Within r2SCAN meta-GGA, CsOsC3O3Cl3 (P21/c) is found to have a modulus of the osmium nuclear quadrupole coupling e²Qq/h of 139 MHz and a highest Os NQR frequency of 70.0 MHz.
Within r2SCAN+rVV10, BaN (P-1) is found to have a volume of 29 Å³/atom.
Within HSE06 + SOC, electrons in Ba5Hf4S13 (I4/mmm) is found to have a maximum power factor divided by relaxation time at 900 K with a Seebeck coefficient magnitude of at least 100 μV/K of 19 ×10¹⁰ W/(m K² s).
Within r2SCAN meta-GGA, Ba4Ir (I41/amd) is found to have an electric field gradient Vzz at Ba of 4.17 ×10²¹ V/m², a ηQ(Ba) of 0.84, a modulus of the barium nuclear quadrupole coupling e²Qq/h of 23.8 MHz, a highest Ba NQR frequency of 13.2 MHz, an electric field gradient Vzz at Ir of -20.8 ×10²¹ V/m² and a ηQ(Ir) of 0.00.
Within r2SCAN meta-GGA, Pd3Pt (Cmmm) is found to have an electric field gradient Vzz at Pt of -0.38 ×10²¹ V/m² and a ηQ(Pt) of 0.55.
Within r2SCAN meta-GGA, Ag2RhSe6V2 (P-1, No. 2) is found to have an electron effective mass at 19° from the a axis of 1.6 m_e, an effective electron mass at 13° to the [1−10] direction of 2.1 m_e and an electron effective mass at 7° from c* of 6.0 m_e.
Within r2SCAN meta-GGA, Ba4Ir3O12Sc (R-3m, No. 166) is found to have a 44 component of the elastic stiffness tensor in Voigt notation of 22.1 GPa and a 14 component of the elastic stiffness tensor in Voigt notation of 5.2 GPa.
Within r2SCAN meta-GGA, CaPdAu4 (F-43m) is found to have an electric field gradient Vzz at Au of -25.1 ×10²¹ V/m², a ηQ(Au) of 0.00, a modulus of the gold nuclear quadrupole coupling e²Qq/h of 332 MHz and a highest Au NQR frequency of 166 MHz.
Within r2SCAN + SOC, CrMn4V3 (P4/mmm, No. 123) is found to have a chromium orbital moment m_orb for S ∥ c of -0.014 Bohr magnetons and a m_orb(Cr) for M ∥ a of -0.015 Bohr magnetons.
Within r2SCAN + SOC, Co5Fe2Ge (Pbam, No. 55) is found to have a Fe orbital magnetic moment (spin quantization axis along b) of 0.051 Bohr magnetons and an iron orbital moment m_orb for S ∥ c of 0.049 Bohr magnetons.
Within r2SCAN meta-GGA, AuGa2Ir2 (P4/mbm, No. 127) is found to have a modulus of the gold nuclear quadrupole coupling e²Qq/h of 146 MHz and a highest Au NQR frequency of 73.1 MHz.
Within r2SCAN meta-GGA, SrZn (Cmcm, No. 63) is found to have a cohesive energy of 1.84 eV/atom, an electronic DOS g(EF) of 0.56 per eV per atom and an unrenormalized Sommerfeld coefficient γ0 of 2.62 mJ/(mol K²).